cubic copper in Fm-3m, O–O interstitial–interstitial complex, pair at 4.30 Å in a cell of 108 lattice sites, no bridging host atoms, 6 Cu in the first shell of each O by r²SCAN → V_rel(pair) − ΣV_rel(isolated defects) -0.6 Å3, maximum displacement d_max of the host atoms 0.20 Å, Bader charge on O -1.14 e, minimum O-Cu distance 1.95 Å